First-principles data

splitting of adsorbed SiH2N(C(CH3)(NCH3))(CH3) into surface-bound SiH2 and N,N'-dimethylacetamidinate fragments on the NiSi(111) face terminated by both nickel and silicon, Me-amd: N,N'-dimethylacetamidinate | rev-vdW-DF2 | N-Si separation at the saddle point for the dissociating bond: 2.21 Å | magnitude of the imaginary vibrational wavenumber at the saddle point, slab kept rigid: 94 cm⁻¹ | q_ads(TS), net Bader charge: -0.53 e | ZPE(TS) − ZPE(reactant state): -0.03 eV